r2SCAN+D4 run on 3C-SiC finished: energy relative to the R3m structure = -0.56 meV/atom